When ordered Sn0.5Ge0.5 [P21/m] is calculated with GGA-PBE, the volume is 30 Å3/atom.